DFT results

At the r2SCAN+D4 level, ordered LiTlS$_{0.5}$Se$_{1.5}$ [C2, monoclinic] shows a hole effective mass (harmonic mean over directions) of 0.425 m0. According to optB88-vdW, Nb$_3$N (niobium nitride) [P-6m2, hexagonal] has a computed bandgap energy of 0.00 eV. According to PET-OMat-S (machine-learned potential), CoPdGe$_4$ (cobalt palladium germanide) [R-3m, rhombohedral] (remark: doubtful: it relaxed to a cell whose proportions differ from the given one's by over 8%) has a shear modulus (VRH average) of 31.89 GPa, an aggregate Young's modulus Y (VRH) of 86.77 GPa, a second-order elastic constant C$_{11}$ of 147.9 GPa, a second-order elastic constant C$_{12}$ of 91.13 GPa, a second-order elastic constant C$_{13}$ of 81.04 GPa and a second-order elastic constant C$_{33}$ of 133.1 GPa. At the optB88-vdW level, Hf$_2$GaN (hafnium gallium nitride) [R3m, rhombohedral] shows an average volume per atom of 15.6 A^3/atom. At the r2SCAN+rVV10 level, MgTaIrZn [F-43m] shows an E$_{form}$ of -0.38 eV atom⁻¹. According to r2SCAN-L, ordered NaBeAs$_{0.5}$P$_{0.5}$ [Imma, orthorhombic] has a conduction-band effective mass of 0.53 m0. According to PET-MAD-S 1.6 (machine-learned potential), BaZrF$_6$ (barium hexafluorozirconate) [Fm-3m, cubic] has a shear modulus (VRH average) of 9.73 GPa, an aggregate Young's modulus Y (VRH) of 27.11 GPa, a second-order elastic constant C$_{11}$ of 101.3 GPa, a second-order elastic constant C$_{12}$ of 12.79 GPa, a second-order elastic constant C$_{44}$ of 0.78 GPa and a ν$_{VRH}$ of 0.393. At the TASK level, ordered FrCs$_{1.5}$Rb$_{0.5}$H$_3$ [Cm, monoclinic] (remark: doubtful) shows a hole effective mass (harmonic mean over directions) of 0.951 m0.